With r²SCAN+U and HSE06, we obtain for CrMnO₃ (#2) a highest polar longitudinal frequency of 749 cm-1.